Simulation summary

Crystal	Space group	Case	Functional	Remark	Result
F6SbSc	R-3	-	DFT (PBEsol)	-	total (electronic + ionic) dielectric constant 15
Sc2AsN	P4/mmm	-	r2SCAN-L	-	atomic volume 16 Å3/atom
caesium tellurate	I-42m	-	DFT (PBEsol)	doubtful	direction-averaged hole mass mh (harmonic mean) 7.015 m0
F5KNaORbTi	Imm2	-	HSE06+BSE	-	binding energy E_bind of the lowest momentum-direct exciton 3.893 eV; lowest optically allowed excitonic transition energy 4.756 eV
AlGa3P2Sb2	P3m1	-	DFT-LDA	-	atomic volume 24 Å3/atom
IrLi	P-6m2	-	DFT (PBEsol)	-	room-temperature resistivity 9 micro-ohm cm
Cu2Ge2MgSr	P-3m1	-	HSE06 hybrid DFT	-	average DOS within approximately ±0.2 eV of the Fermi level 0.377 states/eV per atom
W2Mo2S7Se	P3m1	-1.5% biaxial strain in the (0001) plane	HSE06+D3(BJ)	-	computed Eg (direct) 2.082 eV; E(ε) − E(0) 8.094 meV atom⁻¹; half-trace of the in-plane stress tensor (compression negative) -5.231 GPa
Ni2CuIn	P4/mmm	-	r2SCAN+rVV10	-	atomic volume 13 Å3/atom
Pd3Se2	R32	-	HSE03	-	average DOS within approximately ±0.2 eV of the Fermi level 0.323 states/eV per atom
AlGaN2	R3m	+2% (10-10) biaxial strain	optB88-vdW	-	computed electronic band gap 2.3 eV
germanium diphosphide	Pa-3	under 4 GPa	DFT (PBEsol)	-	atomic volume 17 Å3/atom
CdGeK2Te4	I-4	-	r2SCAN+SOC	-	direction-averaged hole mass mh (harmonic mean) 0.646 m0
Cu3W	P63/mmc	-	HSE06 hybrid DFT	-	formation energy from the elements 0.6 eV per atom
Au2GeLaSi	I4mm	-	WC	-	formation energy from the elements -0.7 eV per atom
AuGaTiZn	Pmmm	-	PBEsol+DMFT	-	computed electronic band gap 0.0 eV
Al7N4Sb3	R3m	-	DFT (PBEsol)	-	lowest optical phonon frequency at Γ (imaginary shown as negative) -38.86 cm⁻¹
AgBGeO4	I-4	-	DFT-LDA	-	computed Eg (direct) 2.380 eV
chalcopyrite BeGeN2	-	-	DFT-LDA	-	direction-averaged hole mass mh (harmonic mean) 0.527 m0
Be3Hg2S6Zn	P3m1	-	r2SCAN meta-GGA	-	unit cell dimension a 3.692 Å; c 19.02 Å; crystal density 5.073 g/cm³; average nearest-neighbor distance 2.215 Å
CNb2Si	P63/mmc	-	r2SCAN meta-GGA	-	average DOS within approximately ±0.2 eV of the Fermi level 0.325 states/eV per atom
BeTe2Zn	R3m	+2.4% biaxial (0001) strain at constant perpendicular cell length	DFT (PBEsol)	-	E(ε) − E(0) 10.33 meV atom⁻¹; half-trace of the in-plane stress tensor (compression negative) 2.864 GPa
AuLa2Pt	R-3m	-	WC	without LO-TO splitting	highest-frequency Γ mode without LO–TO splitting 142 cm⁻¹
Ba2KOSb	P4/mmm	-	DFT (PBEsol)	doubtful: the gap is so narrow that the bands may be inverted	direction-averaged hole mass mh (harmonic mean) 0.082 m0